Calculated properties

compound, symmetry, method, Debye temperature from elastic constants [K]
cubic TiSiO4, No. 216, DFT-PBE, 455.7